rev-vdW-DF2 gives adsorbed Al(C2H5)2F on Al-terminated Ni2Al3(10-11) (remark: this method missed its lab check on binding energies) a harmonic Gibbs free energy of adsorption at 10 Pa and 200 °C of -0.53 eV, a harmonic Gibbs free energy of adsorption at 10 Pa and 300 °C of -0.26 eV and a harmonic Gibbs free energy of adsorption at 10 Pa and 400 °C of 0.02 eV.
r²SCAN+rVV10//rev-vdW-DF2 predicts that C2H4 on Al/Cu-terminated η2-CuAl(001) (axis setting b < c < a) (remark: the same calculation in rev-vdW-DF2 missed its lab check on binding energies) has a harmonic Gibbs free energy of adsorption at 10 Pa and 200 °C of -0.15 eV, a harmonic Gibbs free energy of adsorption at 10 Pa and 300 °C of 0.10 eV and a harmonic Gibbs free energy of adsorption at 10 Pa and 400 °C of 0.35 eV.
r²SCAN+rVV10//rev-vdW-DF2 predicts that CH3F adsorbed on Si-terminated ZrSi2(021) (c < a < b) (remark: the same calculation in rev-vdW-DF2 missed its lab check on binding energies) has a harmonic Gibbs free energy of adsorption at 10 Pa and 200 °C of 0.70 eV, a harmonic Gibbs free energy of adsorption at 10 Pa and 300 °C of 0.90 eV and a harmonic Gibbs free energy of adsorption at 10 Pa and 400 °C of 1.11 eV.
rev-vdW-DF2 gives adsorbed CH3OH on Al-terminated NiAl(100) (remark: this method missed its lab check on binding energies) a harmonic Gibbs free energy of adsorption at 10 Pa and 200 °C of 0.16 eV, a harmonic Gibbs free energy of adsorption at 10 Pa and 300 °C of 0.39 eV and a harmonic Gibbs free energy of adsorption at 10 Pa and 400 °C of 0.63 eV.
rev-vdW-DF2 gives cyclo-CH2CH2CH2CH2CH2CH2/RuAl(110) (Al/Ru termination) (remark: this method missed its lab check on binding energies) a harmonic Gibbs free energy of adsorption at 10 Pa and 200 °C of 0.35 eV, a harmonic Gibbs free energy of adsorption at 10 Pa and 300 °C of 0.59 eV and a harmonic Gibbs free energy of adsorption at 10 Pa and 400 °C of 0.82 eV.
rev-vdW-DF2 predicts that AlCpI2 adsorbed on Al/Cu-terminated θ-CuAl2(101) (remark: this method missed its lab check on binding energies) has a harmonic Gibbs free energy of adsorption at 10 Pa and 200 °C of -0.62 eV, a harmonic Gibbs free energy of adsorption at 10 Pa and 300 °C of -0.36 eV and a harmonic Gibbs free energy of adsorption at 10 Pa and 400 °C of -0.09 eV.